Within GLLB-SC, TiGe2C3 (space group P63mc) is found to have a conduction-band effective mass of 0.68 mₑ.
Within BEEF-vdW, Sc2InAlN4 (space group C2/m) is found to have a cell volume per atom of 11.2 Å³ per atom.